DFT results

CaTiAs2 (R-3m, No. 166) was studied in r²SCAN, where its CIE L* equals 65, its a* value equals 3, its b* coordinate in CIELAB colour space equals -7 and its metric chroma C*_ab equals 8.
Within r²SCAN, Ti6MoBi2 (P-62m, No. 189) is found to have a formation energy per atom of -0.09 eV per atom.
Ba2CeUSe6 (P2_1/c, No. 14) was studied in r2SCAN+rVV10, where its DOS(E_F) equals 0.61 per eV per atom.
C15H19ClN2Pd (P-1, No. 2) was studied in r2SCAN+rVV10, where its V/N equals 9.4 Å³/atom.
Within r²SCAN, Eu2CmTaO6 (P2_1/c, No. 14) is found to have an on-site magnetic moment m_Eu of 6.67 Bohr magnetons and a Cm local moment m_Cm of -6.30 Bohr magnetons.
Within r²SCAN, La2Pt3Ga5 (Ibam, No. 72) is found to have a ħω_p of 2.61 eV, an RMS Fermi velocity of 3.12 ×10⁵ m/s, a ρλ of 25.3 ×10⁻¹⁶ Ω m², a smallest principal plasma frequency of 2.33 eV, a max. plasma freq. of 3.07 eV and a ρ × λ (best axis) of 19.1 ×10⁻¹⁶ Ω m².
Within r²SCAN, Ta2NiPd6 (Fmmm, No. 69) is found to have a DOS(E_F) of 0.73 per eV per atom.
Within r²SCAN, Sc6SiS5 (C2/m, No. 12) is found to have an absorptive part ε_2 of the interband dielectric function averaged from 800 to 2500 nm of 7.1.